Computed values

We ran mBJ on CaSrZr2O6 in P4/mmm and found that its effective mass of electrons is 0.60 m_0.